Simulation summary

According to DFT-PBEsol, Cs3Rb5Te4 (Pm) has a volume per atom of 47.2 A^3/atom. At the DFT-PBEsol level, NbBaSbO6 (Cm) shows an εs of 14.0.